{"compound": "RbC2O2", "space_group": "P-1", "system": "Si substituting for C, 1 in 12", "method": "PET-OMat-S+D3(BJ) (machine-learned potential)", "substitution energy [eV]": 0.51}
{"compound": "Rb₂PdH₂", "space_group": "I4/mmm, tetragonal", "system": "(001)-oriented surface, 12.7 Å film", "method": "HISS", "calculated smallest direct gap [eV]": 2.286}
{"compound": "PdSnS", "space_group": "P2₁3, cubic", "method": "GW (G0W0@r2SCAN)", "calculated band gap [eV]": 0.50}
{"compound": "CdIn4As4Se", "space_group": "R3m", "method": "DFT-r2SCAN", "formation energy [eV per atom]": -0.46}
{"compound": "FePt2Zn", "space_group": "P4/mmm", "system": "(110) surface, 5.9 Å film", "method": "DFT-PBEsol", "surface energy [J/m²]": 2.19}
{"compound": "Ti5Sn4", "space_group": "P63/mcm", "system": "neutral Ti vacancy (7-fold site), 36-atom cell", "method": "DFT-HSE06", "density of states within about 0.4 eV of the Fermi level [states/eV per atom]": 0.573}
{"compound": "Au₂CuSn₄", "space_group": "C2/m, monoclinic", "method": "HSE12", "density of states within about 0.2 eV of the Fermi level [states/eV per atom]": 0.275}
{"compound": "SnSi2Ge3", "space_group": "C2/m", "method": "DFT-r2SCAN", "volume [Å³ per atom]": 23.7}
{"compound": "BaCaBiBr", "space_group": "R-3m, rhombohedral", "system": "neutral Br on the Bi site, 32-atom cell", "method": "mBEEF", "calculated widest gap near the Fermi level [eV]": 1.498, "calculated gap between filled and empty levels [eV]": 0.000}
{"compound": "KAuTe₂", "space_group": "P4/mbm, tetragonal", "method": "DFT-HSE06", "calculated smallest direct gap [eV]": 1.652}
{"compound": "SrPt₃Si₂", "space_group": "P6₃/mmc, hexagonal", "system": "substitutional Ir impurity at the Pt site (7-fold site), 1 in 18", "method": "DFT-r2SCAN", "lattice constant a [Å]": 4.197, "lattice constant c [Å]": 14.55, "mean distance from the doped site to its 7 nearest neighbours [Å]": 2.571, "change in volume per atom [%]": -0.136}
{"compound": "RuB", "space_group": "I41md", "system": "(110) surface, 7.0 Å film", "method": "DFT-HSE06", "density of states within about 0.2 eV of the Fermi level [states/eV per atom]": 0.354}
{"compound": "Sr₁₂SiGe₃O₄", "space_group": "Pm, monoclinic", "method": "MACE-MPA-0 (machine-learned potential)", "bulk modulus [GPa]": 48}
{"compound": "Ti₂MnFe", "space_group": "Fm-3m, cubic", "method": "PET-OMat-S (machine-learned potential)", "volume [Å³ per atom]": 13.1}
{"compound": "wurtzite-derived zinc titanium nitride", "system": "substitutional vanadium impurity at the Ti site, 1 in 8", "method": "r2SCAN+D3(BJ)-ATM", "calculated widest gap near the Fermi level [eV]": 1.866, "calculated gap between filled and empty levels [eV]": 0.361}
{"compound": "Zr₅Ga₃", "space_group": "I4/mcm, tetragonal", "system": "(101)-oriented surface, 9.5 Å film", "method": "DFT-HSE06", "calculated band gap [eV]": 0.00, "experimental value": "bulk Zr5Ga3 (phase not stated): band gap = 0 eV (a metal, no gap)"}
{"compound": "WReS₄", "space_group": "Cm, monoclinic", "system": "two-dimensional structure, 1 layer", "method": "r2SCAN+D3(BJ)", "mean distance to the nearest neighbour [Å]": 2.387, "height between the outermost atoms [Å]": 3.231, "lattice constant a [Å]": 3.154, "lattice constant b [Å]": 5.523}
{"compound": "VZn₂Ga", "space_group": "P4/mmm, tetragonal", "method": "DFT-PBEsol", "volume [Å³ per atom]": 13.5}
{"compound": "Pb₄S₃Se", "space_group": "Fmm2, orthorhombic", "system": "neutral S on the Pb site (next to 5 S and 1 Se), 32-atom cell", "method": "N12", "remark": "doubtful: the moment doesn't fit the electron count, so bands are partly filled on this k-mesh", "net spin moment of the cell [μB]": 1.777, "largest spin moment on one atom [μB]": 0.502}
{"compound": "BaZn", "system": "(110) film, about 11 Å thick, with Ca for the outermost Ba", "method": "DFT-HSE06", "remark": "doubtful", "work function [eV]": 2.98}
{"compound": "RbSbF₃Br", "space_group": "P-1, triclinic", "system": "(010)-oriented surface, 20.4 Å film", "method": "HISS", "calculated band gap [eV]": 5.31}
{"compound": "PbCdSnTe₃", "space_group": "Imm2, orthorhombic", "system": "(100)-oriented surface, 8.8 Å film", "method": "DFT-r2SCAN", "calculated band gap [eV]": 0.36}
{"compound": "Ca₂CuAu", "space_group": "Cmmm, orthorhombic", "method": "SCAN", "density of states within about 0.4 eV of the Fermi level [states/eV per atom]": 0.613}
{"compound": "Pd₄Ag₅", "space_group": "I4/mmm, tetragonal", "system": "(001)-oriented surface, 7.9 Å film", "method": "HSE12s", "remark": "doubtful", "density of states within about 0.2 eV of the Fermi level [states/eV per atom]": 0.263}